Simulation summary

InAu5 (space group P2/m)
functional: DFT-PBEsol
bulk modulus B: 152 GPa